First-principles data

- Mn₃CuI₈ (space group C2/m): r²SCAN+U+rVV10 size of the spin moment per copper atom with spin-orbit interaction included 0.32 μ_B, size of the spin moment per manganese atom with spin-orbit interaction included 4.60 μ_B, spin contribution to the total magnetic moment with SOC 14.05 μB per formula unit
- TlCu2SnCl8 (space group P-1): r²SCAN+U+rVV10 size of the spin moment per copper atom with spin-orbit interaction included 0.31 μ_B